Task: estimate the HSE06 ΔSCF on r2SCAN+rVV10 geometries result for a surface Si atom (bonded to O and 2 Si, and to O of the adsorbate; 1.4 Å below the adsorbate-free surface's top heavy atom) beside reacted acetic acid (inserted into a surface Si-Si bond) on Si(100)-(2×1) slab with one OH at the same end of every dimer in a row and one H at the opposite end (coverage 0.85 per nm²) (remark: other products may be lower).
Answer: Si 2p3/2 XPS binding energy referred to the vacuum level of the surface before adsorption and calibrated to a single measured peak 105.35 eV and Si 2p3/2 BE shift from the substrate signal 1.67 eV

Task: estimate the HSE06 ΔSCF on r2SCAN+rVV10 geometries result for a Si atom (bonded to 3 H and N, and to O of the surface) of intact adsorbed SiH3(NiPr2) on HfO₂(1̄11) (monoclinic, hydroxylated, 2.3 terminal OH nm⁻² + 2.3 bridging OH nm⁻²) (coverage 0.76 per nm²) (remark: its lab check passed, but had no case like this).
Answer: Si 2p3/2 XPS binding energy referred to the vacuum level of the surface before adsorption and calibrated to a single measured peak 105.98 eV